NiSi (MnP-type), (111) twin boundary, Ru on Ni site, one impurity atom per 1.14 nm²; RPBE (remark: not checked against measurements; the cut leaves faces that lie above the crystal's plain ones); change in ideal work of separation per segregant atom, Rice-Wang thermodynamic model, segregant at its most favourable site on either fracture surface (negative if embrittling) 0.19 eV
V segregant at the Σ11 (113)[11̄0] STGB in fcc Cu, one impurity atom per 0.85 nm²; RPBE (remark: only its sign in r2SCAN was checked against measurements); change in ideal work of separation per segregant atom, Rice-Wang thermodynamic model, segregant at its most favourable site on either fracture surface (negative if embrittling) -0.04 eV
Mn-doped Rh(111)/bcc Ta(110) coincidence interface, areal solute density 1/0.75 nm⁻², commensurate 6:5 surface cells, θ = 19.5°, ε(Ta) = -0.4%, -2.4%; r2SCAN meta-GGA (remark: this method missed its lab check; an idealized interface, with no sites tried inside the Ta; the host has moments that may be an artifact; the conductor would break within itself first); Δ(2γ_int) per solute atom in the Rice-Wang model, solute on the Ta fracture surface (negative = embrittling) 0.99 eV; change in work of separation per unit area (solute on the Ta fracture surface) 0.21 J m-2
Ta_Ir at the Σ3 (111)[11̄0] STGB in CsCl-type IrAl, one impurity atom per 0.62 nm²; DFT (PBEsol) (remark: not checked against measurements; the fracture surfaces are metastable); change in ideal work of separation per segregant atom, Rice-Wang thermodynamic model, segregant at its most favourable site on either fracture surface (negative if embrittling) -1.60 eV
Se segregated at the Σ5 (210)[001] symmetric tilt grain boundary in bcc Mo, one impurity atom per 0.89 nm²; r2SCAN meta-GGA (remark: only its sign was checked against measurements); change in ideal work of separation per segregant atom, Rice-Wang thermodynamic model, segregant at its most favourable site on either fracture surface (negative if embrittling) -2.98 eV; solute-induced change in work of separation, with the solute at its most stable site on either fracture surface -0.54 J m-2
hcp Ru Σ13 (314̄0)[0001] symmetric tilt grain boundary containing Cl, one impurity atom per 0.83 nm²; RPBE (remark: only its sign in r2SCAN was checked against measurements; the host has moments that may be an artifact); free-surface minus interface segregation energy per solute atom (Rice-Wang, negative = embrittling), with the solute at its as-cleaved surface site -3.37 eV
Mn substituting for Cu at the coincidence interface of Al-terminated θ-CuAl2(001) with TiN(001), one solute atom per 0.72 nm², matched at 1:4 surface cells, rotated by 0°, TiN strained by 0.3% and 0.3%; RPBE (remark: the same calculation in r2SCAN missed its lab check; an idealized interface, with no sites tried inside the TiN); change in ideal work of separation per segregant atom, Rice-Wang thermodynamic model, segregant on the TiN fracture surface (negative if embrittling) 3.37 eV
Mn substituting for Ti at the coincidence interface of C54 TiSi2(001) with Ti-terminated TiN(111), interfacial area of 1.38 nm² per solute, 7:19 surface-cell matching, rotated 4.2°, strains of -3.1% and -3.6% applied to TiN, a the shortest and c the longest lattice axis; DFT (PBEsol) (remark: the same calculation in r2SCAN missed its lab check; an idealized interface, with no sites tried inside the TiN; the host has moments that may be an artifact; the interface was relaxed in a higher electronic state; the conductor would break within itself first); change in ideal work of separation per segregant atom, Rice-Wang thermodynamic model, segregant on the TiSi₂ fracture surface (negative if embrittling) 0.03 eV
Ti replacing Ni at the Σ5 (310) symmetric tilt boundary about [001] in fluorite-structured NiSi₂, one impurity atom per 0.92 nm²; r2SCAN meta-GGA (remark: not checked against measurements; may depend strongly on the coverage; the fracture surfaces are metastable; the cut leaves faces that lie above the crystal's plain ones); change in ideal work of separation per segregant atom, Rice-Wang thermodynamic model, segregant at its most favourable site on either fracture surface (negative if embrittling) -0.06 eV; solute-induced change in work of separation, with the solute at its most stable site on either fracture surface -0.01 J m-2; free-surface segregation energy from its most stable form, off the lattice sites beside an empty Ni site, in bulk NiSi2 (negative if bound) (solute at its most stable site on either fracture surface) -2.16 eV
Si at the Σ11 (113)[1-10] symmetric tilt grain boundary in bcc W, one solute atom per 1.00 nm²; r2SCAN meta-GGA (remark: only its sign was checked against measurements); change in ideal work of separation per segregant atom, Rice-Wang thermodynamic model, segregant at its most favourable site on either fracture surface (negative if embrittling) -0.90 eV; solute-induced change in work of separation, with the solute at its most stable site on either fracture surface -0.14 J m-2
interstitial F at the coincidence interface of C54 TiSi2(001) with N-terminated wurtzite AlN(000-1), interfacial area of 0.79 nm² per solute, 4:9 surface-cell matching, rotated 0.1°, strains of 2.5% and 1.9% applied to AlN, a the shortest and c the longest lattice axis; r2SCAN meta-GGA (remark: this method missed its lab check; an idealized interface, with no sites tried inside the AlN; the fracture surfaces are metastable; a lower, rearranged form on a fracture surface isn't counted; the conductor would break within itself first); change in ideal work of separation per segregant atom, Rice-Wang thermodynamic model, segregant on the TiSi₂ fracture surface (negative if embrittling) -1.81 eV; solute-induced change in the work of separation per unit area, with the solute left on the TiSi₂ fracture surface -0.37 J m-2
Ta_Ru at the Σ3 (111)[11̄0] STGB in CsCl-type RuAl, one impurity atom per 0.62 nm²; r2SCAN meta-GGA (remark: not checked against measurements; the fracture surfaces are metastable); change in ideal work of separation per segregant atom, Rice-Wang thermodynamic model, segregant at its most favourable site on either fracture surface (negative if embrittling) -0.75 eV; solute-induced change in work of separation, with the solute at its most stable site on either fracture surface -0.19 J m-2; free-surface segregation energy ΔE_seg^FS in RuAl, relative to the solute on a substitutional bulk site, for the most stable site on either fracture surface (negative = segregation favored) -1.20 eV